DFT results

Q: What does HSE06 give for CdO8P2Sr2 (R3)?
A: The calculated minimum direct energy gap is 4.96 eV and the bandgap calculated with spin–orbit coupling (SOC) is 4.82 eV.

Q: What does r2SCANh give for K6Mo2O9 (Fm-3m)?
A: The calculated minimum direct energy gap is 2.95 eV, the density is 2.73 g/cm³ and the decomposition energy ΔEd (compound minus competing phases) is 46 meV per atom.

Task: estimate the HSE06 result for CsHf2O12V3 (P213).
Answer: calculated minimum direct energy gap 4.68 eV

Q: What does HSE06 give for AlCuMo2O8 (P-1)?
A: The calculated minimum direct energy gap is 3.88 eV and the bandgap calculated with spin–orbit coupling (SOC) is 3.80 eV.

Q: What does HSE06 give for Ag2AlBO4 (I-4)?
A: The calculated minimum direct energy gap is 2.87 eV.

Q: What does r2SCAN+rVV10 give for CaTe2 (Pnnm)?
A: The calculated minimum direct energy gap is 1.44 eV.

Q: What does HSE06 give for O8Si2V3 (P21/c)?
A: The calculated minimum direct energy gap is 1.71 eV, the density is 3.94 g/cm³ and the decomposition energy ΔEd (compound minus competing phases) is 55 meV per atom.

Task: estimate the HSE06 result for Ga2O12Sr3V3 (Ia-3d).
Answer: calculated minimum direct energy gap 2.74 eV and bandgap calculated with spin–orbit coupling (SOC) 2.72 eV

Task: estimate the HSE06 result for GdO4Rb2Sc (Pc).
Answer: calculated minimum direct energy gap 4.54 eV and bandgap calculated with spin–orbit coupling (SOC) 4.48 eV

Q: What does HSE06 give for CsNdTe2 (P63/mmc) (remark: 4f levels left out)?
A: The calculated minimum direct energy gap is 2.26 eV and the bandgap calculated with spin–orbit coupling (SOC) is 1.63 eV.

As measured, Li2WO4 (R-3) has an optical gap of 3.5 eV (indirect allowed Tauc fit, UV-Vis Kubelka-Munk Tauc plot).
Task: estimate the HSE06 result for Li2WO4 (I-4).
Answer: calculated minimum direct energy gap 6.66 eV and bandgap calculated with spin–orbit coupling (SOC) 6.51 eV

Task: estimate the r²SCAN result for LaNO4SiTh (P21/c).
Answer: calculated minimum direct energy gap 3.29 eV